Formula & System & Method & Remark & Result \\
\hline
amorphous SiO2 with 4.1 OH per nm² & reaction [C7H17NO2Si]H* + MoCl5 → [C7H17NO2Si]MoCl4* + HCl at a full inhibitor layer of (3-aminopropyl)triethoxysilane (bound by APTES + H* → SiC7H18NO2* + C2H6O; 1.4 per nm²), less one molecule per cell,, 1.45 nm² cell, gas at 10 Pa & transition-state theory on rev-vdW-DF2//r2SCAN+rVV10 & not checked against measurements; an unconfirmed saddle; one patch of a glass that a learned potential made; the separated products may be too high; the slab has a lower form; with estimated vibrations & log10 of net reaction events per site per second at 250 °C, disregarding competing reactions -2.5; log10 of net reaction events per site per second at 400 °C, disregarding competing reactions -2.1; log10 of net reaction events per site per second at 550 °C, disregarding competing reactions -1.9 \\
bare Ru(0001) surface & reaction Ru(PhEt)(Et-chd) → Ru(PhEt)* + Et-chd* (Ru(PhEt)(Et-chd) = (1-ethyl-1,4-cyclohexadiene)(ethylbenzene)ruthenium) at a full inhibitor layer of trimethoxy(propyl)silane (bound by Si(nPr)(OMe)3 → SiC6H15O3* + ½ H2; 1.9 per nm²), 1.57 nm² cell, gas at 10 Pa & transition-state theory on r2SCAN+rVV10 & not checked against measurements; a by-product's leaving isn't counted; a higher saddle may lie on the way; a spectator ligand has slipped on or left its metal; from a constrained structure, not a true saddle; the inhibitors move aside, over an unknown barrier; the product can fall back, so it assumes a further step that takes 1 s; with estimated vibrations & log10 of net reaction events per site per second at 150 °C, disregarding competing reactions -22.3; log10 of net reaction events per site per second at 250 °C, disregarding competing reactions -18.1; log10 of net reaction events per site per second at 350 °C, disregarding competing reactions -16.5 \\
amorphous HfO$_2$ with 6.7 OH per 100 Å² of surface & reaction O-[C6H11]* + Hf(NMe2)4 → O-Hf(NMe2)3* + [C6H11]NMe2 (Hf(NMe2)4 = tetrakis(dimethylamido)hafnium) at a full inhibitor layer of 3-hexyne (bound by hexyne + H* → C6H11*; 2.5 per nm²), less one molecule per cell,, 1.19 nm² cell, gas at 10 Pa & transition-state theory on HSE06-D3(BJ)//r2SCAN+rVV10 & not checked against measurements; an unconfirmed saddle; one patch of a glass that a learned potential made; the separated products may be too high; with estimated vibrations & log10 of net reaction events per site per second at 150 °C, disregarding competing reactions -11.7; log10 of net reaction events per site per second at 250 °C, disregarding competing reactions -10.8; log10 of net reaction events per site per second at 350 °C, disregarding competing reactions -10.2 \\
bare W(110) surface & reaction WOCl4 → WOCl3* + Cl* at a full inhibitor layer of butanethiol (bound by BuSH → C4H9* + S* + ½ H2; 2.7 per nm²), 1.48 nm² cell, gas at 10 Pa & transition-state theory on r2SCAN+rVV10 & not checked against measurements; an unconfirmed saddle; each molecule is taken to wait as the bound ion; the adsorbed precursor is ionized, so this holds only at about one per cell; the inhibitors move aside, over an unknown barrier; the product can fall back, so it assumes a further step that takes 1 s; the top may be a constrained point on the way into the layer; with estimated vibrations & log10 of net reaction events per site per second at 250 °C, disregarding competing reactions 4.0; log10 of net reaction events per site per second at 400 °C, disregarding competing reactions 3.4; log10 of net reaction events per site per second at 550 °C, disregarding competing reactions 0.3 \\
amorphous Al2O3 with 7.2 OH per nm² & reaction [C4H10O3P]* + Mo(cht)(CO)3 → [C4H10O3P]Mo(cht)(CO)2* + CO (Mo(cht)(CO)3 = tricarbonyl(cycloheptatriene)molybdenum) at a full inhibitor layer of butylphosphonic acid (bound by BuPO3H2 + OH* → PC4H10O3* + H2O; 5.4 per nm²), 1.11 nm² cell, gas at 10 Pa & transition-state theory on optB88-vdW//r2SCAN+rVV10 & not checked against measurements; a higher saddle may lie on the way; from a constrained structure, not a true saddle; one patch of a glass that a learned potential made; the reference layer relaxed to a lower form; the slab has a lower form; with estimated vibrations & log10 of net reaction events per site per second at 150 °C, disregarding competing reactions -25.1; log10 of net reaction events per site per second at 250 °C, disregarding competing reactions -20.7; log10 of net reaction events per site per second at 350 °C, disregarding competing reactions -17.7 \\
(0001) surface of β-Si$_3$N$_4$ with 6.0 OH and 6.0 NH groups per square nanometre & reaction O-H* + butanal → O-(butanal·H)*, 1.50 nm² cell, gas at 10 Pa & transition-state theory on r2SCAN+rVV10 & this method missed its lab check on sticking probabilities; an unconfirmed saddle; the product can fall back, so it assumes a further step that takes 1 s; the slab has a lower form; with estimated vibrations & log10 of net reaction events per site per second at 150 °C, disregarding competing reactions -5.6; log10 of net reaction events per site per second at 250 °C, disregarding competing reactions -7.3; log10 of net reaction events per site per second at 350 °C, disregarding competing reactions -8.5; log10 of net reaction events per site per second at 450 °C, disregarding competing reactions -9.3 \\